Calculated properties

When SbGaAs₂ [P4̄m2, No. 115] is calculated with SCAN, the DOS within ~0.2 eV of EF is 0.433 states/eV per atom and the mean magnitude of the group velocity on the Fermi surface is 5.005 10⁵ m/s.
When B2 TaRu [Pm-3m] is calculated with MS2, the DOS within ~0.2 eV of EF is 1.507 states/eV per atom and the mean magnitude of the group velocity on the Fermi surface is 3.524 10⁵ m/s.
We ran MS2 on ordered Si₁.₅Ge₀.₅C [Imm2, No. 44] (-2% biaxial strain in the (001) plane) and found that its DOS within ~0.2 eV of EF is 0.116 states/eV per atom.
When Ba₂CaOsO₆ [Fm3̄m, No. 225] is calculated with PBE, the DOS within ~0.2 eV of EF is 0.479 states/eV per atom, the degree of spin polarisation around EF is 84.68 % and the highest spin moment of any atom is 1.277 Bohr magnetons.
When Al₂CoCu [P4/mmm, No. 123] (+2.4% uniaxial strain along [110]) is calculated with LDA, the DOS within ~0.2 eV of EF is 0.528 states/eV per atom, the mean magnitude of the group velocity on the Fermi surface is 4.271 10⁵ m/s, the strain energy is 4.435 meV per atom and the uniaxial normal stress (compression negative) is 4.891 GPa.
In the lab, unstrained Mn3Ga (D0_22, I4/mmm) shows an ordered moment of 3.29 μB (for Mn, 2b site, total magnitude, tilted 21 deg from c-axis, neutron diffraction). We ran LDA on D03 Mn₃Ga [Fm3̄m, No. 225] (on the lattice of Ru3Ga) and found that its DOS within ~0.2 eV of EF is 1.554 states/eV per atom, its mean magnitude of the group velocity on the Fermi surface is 1.186 10⁵ m/s, its degree of spin polarisation around EF is 54.24 % and its highest spin moment of any atom is 2.383 Bohr magnetons.
We ran PBE on rock salt vanadium mononitride [Fm3̄m, No. 225] and found that its DOS within ~0.2 eV of EF is 0.844 states/eV per atom and its mean magnitude of the group velocity on the Fermi surface is 4.311 10⁵ m/s.
When cubic zirconium mononitride is calculated with PBE, the DOS within ~0.2 eV of EF is 0.322 states/eV per atom and the mean magnitude of the group velocity on the Fermi surface is 10.45 10⁵ m/s.
We ran PBE+D3(BJ) on Bi₃Se₄ [R3̄m, No. 166] and found that its DOS within ~0.2 eV of EF is 0.397 states/eV per atom.
When NbMo₂Se₄ [C2/m, No. 12] (+3% uniaxial strain along [001], other dimensions held) is calculated with PBEsol, the DOS within ~0.2 eV of EF is 0.542 states/eV per atom, the strain energy is 8.764 meV per atom and the uniaxial normal stress (compression negative) is 5.231 GPa.
When NdFeNi₄ [P6̄m2, No. 187] is calculated with PBEsol, the DOS within ~0.2 eV of EF is 3.108 states/eV per atom, the degree of spin polarisation around EF is 49.94 % and the highest spin moment of any atom is 2.821 Bohr magnetons.
We ran PBE on BaSnNb₂O₆ [P4/mmm, No. 123] (-1% biaxial strain in the (001) plane) and found that its DOS within ~0.2 eV of EF is 0.309 states/eV per atom.
We ran r2SCAN on ordered Ta₀.₅Nb₀.₅C [P3m1, No. 156] (on the lattice of TaNbN2) and found that its DOS within ~0.2 eV of EF is 0.612 states/eV per atom and its mean magnitude of the group velocity on the Fermi surface is 4.216 10⁵ m/s.
We ran WC on MnFeNi6 [P4/mmm] (+1.6% biaxial strain in the (001) plane, other dimensions held) and found that its DOS within ~0.2 eV of EF is 0.731 states/eV per atom, its degree of spin polarisation around EF is -42.44 % and its highest spin moment of any atom is 3.330 Bohr magnetons.
We ran PBE on WC-type niobium mononitride (+1% uniaxial strain along [1-100]) and found that its DOS within ~0.2 eV of EF is 0.114 states/eV per atom, its strain energy is 1.621 meV per atom and its uniaxial normal stress (compression negative) is 4.801 GPa.
When SiPdGe [P4/nmm, No. 129] is calculated with PBE, the DOS within ~0.2 eV of EF is 0.604 states/eV per atom.